First-principles data

ordered Hf$_{0.5}$Zr$_{0.5}$Se$_2$ in C2/m, nanosheet, 1L by r²SCAN+D3(BJ) -> avg. NN distance r$_{NN}$ 2.670 angstrom, out-of-plane distance between the outermost atoms 3.127 angstrom, lattice constant a 3.775 angstrom, lattice parameter b 6.533 angstrom
O$_3$Sc$_2$(0001) surface in R$\bar{3}$c, slab thickness = 7.2 Å by DFT (r2SCAN) -> avg. NN distance r$_{NN}$ 2.034 angstrom, slab thickness between the outermost nuclei 4.619 angstrom, minimum interatomic distance 1.961 angstrom
LaC2, (001) film, about 13 Å thick, with Si for the outermost C by DFT (PBE) -> avg. NN distance r$_{NN}$ 1.889 angstrom, out-of-plane distance between the outermost atoms 12.49 angstrom, nearest-neighbor distance between a substituted site and the rest of the film 1.789 angstrom
inverse Heusler Mn$_2$RuSi(110) surface in F$\bar{4}$3m, slab thickness = 8.1 Å by DFT (PBEsol) (remark: doubtful) -> avg. NN distance r$_{NN}$ 2.438 angstrom, slab thickness between the outermost nuclei 6.236 angstrom, minimum interatomic distance 2.392 angstrom
CrGeMoSi(001) surface in P2$_1$, slab thickness = 14.5 Å by DFT (PBE) -> avg. NN distance r$_{NN}$ 2.442 angstrom, slab thickness between the outermost nuclei 13.44 angstrom, minimum interatomic distance 2.351 angstrom
SnSb in I-4m2, (100) surface, 14.9 Å film by DFT (PBEsol) -> avg. NN distance r$_{NN}$ 3.030 angstrom, slab thickness between the outermost nuclei 12.02 angstrom, minimum interatomic distance 2.979 angstrom
ordered Cd$_{0.5}$Zn$_{0.5}$Se(11$\bar{2}$0) surface in R3m, slab thickness = 4.1 Å by DFT (r2SCAN) -> avg. NN distance r$_{NN}$ 2.430 angstrom, slab thickness between the outermost nuclei 2.702 angstrom, minimum interatomic distance 2.371 angstrom
Hg2SSe in P63mc, (10-10) surface, 7.5 Å film by DFT (PBE) -> avg. NN distance r$_{NN}$ 2.544 angstrom, slab thickness between the outermost nuclei 6.682 angstrom, minimum interatomic distance 2.431 angstrom
Bi$_2$Cu$_3$ in P$\bar{3}$m1, nanosheet, layer count 3 by PBE+D3(BJ) -> avg. NN distance r$_{NN}$ 2.549 angstrom, out-of-plane distance between the outermost atoms 18.86 angstrom, average layer-to-layer distance 7.269 angstrom
NTa, thin film exposing the (11$\bar{2}$0) face, thickness of about 7 Å, with substitution of the outermost Ta by Mo by DFT (PBE) -> avg. NN distance r$_{NN}$ 2.138 angstrom, out-of-plane distance between the outermost atoms 5.578 angstrom, nearest-neighbor distance between a substituted site and the rest of the film 2.043 angstrom
MoSeTe in P6$_3$mc, nanosheet, layer count 5 by PBE+D3(BJ) -> avg. NN distance r$_{NN}$ 2.597 angstrom, out-of-plane distance between the outermost atoms 29.85 angstrom, average layer-to-layer distance 6.588 angstrom
Ba2P in R-3m, (10-11) surface, 15.6 Å film by DFT (PBEsol) -> avg. NN distance r$_{NN}$ 3.090 angstrom, slab thickness between the outermost nuclei 13.21 angstrom, minimum interatomic distance 3.018 angstrom